AlSb:O (F-43m, N_O = 5.4×10²⁰ cm⁻³, 3.12% of Sb sites), periodic neutral doping, host r2SCAN-rVV10 lattice, site symmetry 3m, without spin-orbit coupling; DFT-r2SCAN (remark: not checked against measurements); calculated mean energy of the lowest majority-spin impurity band in the gap (above the valence band edge): 0.32 eV; calculated bottom of the lowest majority-spin impurity band in the gap (above the valence band edge): 0.10 eV; calculated top of the lowest majority-spin impurity band in the gap (above the valence band edge): 0.38 eV; filling of the lowest majority-spin impurity band in the gap: 99 %; share on O of the lowest majority-spin impurity band in the gap: 6 %; share on O's neighbors of the lowest majority-spin impurity band in the gap: 25 %
substitutionally Nb-doped MgZnO₂ (Pmc21, 12.5% of Zn sites, 2.6×10²¹ cm⁻³), ordered alloy host, neutral periodic dopants, undoped r2SCAN lattice kept, Wyckoff site symmetry m, no SOC; DFT-r2SCAN (remark: not checked against measurements; the host is distorted throughout the cell; another form is close in energy, and other methods may prefer it); calculated mean energy of the lowest majority-spin impurity band in the gap (above the valence band edge): 2.69 eV; calculated bottom of the lowest majority-spin impurity band in the gap (above the valence band edge): 2.08 eV; calculated top of the lowest majority-spin impurity band in the gap (above the valence band edge): 2.89 eV; filling of the lowest majority-spin impurity band in the gap: 100 %; share on Nb of the lowest majority-spin impurity band in the gap: 5 %; share on Nb's neighbors of the lowest majority-spin impurity band in the gap: 2 %
Mn-substituted β-Ga₂O₃ (C2/m, Mn on Ga sites, Mn/(Mn+Ga) = 8.33 at.%, 3.2×10²¹ cm⁻³), neutral dopant in a periodic supercell, site coordinated by 6 O, undoped r2SCAN lattice parameters, C_s site symmetry, without SOC; HSE06 on r2SCAN geometries (remark: not checked against measurements; another form is close in energy, and other methods may prefer it); calculated mean energy of the lowest majority-spin impurity band in the gap (above the valence band edge): 1.22 eV; calculated bottom of the lowest majority-spin impurity band in the gap (above the valence band edge): 1.07 eV; calculated top of the lowest majority-spin impurity band in the gap (above the valence band edge): 1.44 eV; filling of the lowest majority-spin impurity band in the gap: 100 %; share on Mn of the lowest majority-spin impurity band in the gap: 46 %; share on Mn's neighbors of the lowest majority-spin impurity band in the gap: 44 %